First-principles data

Ba4ScRe2O12 (R-3m) / r2SCAN / magnetic ordering (Curie) temperature 118 K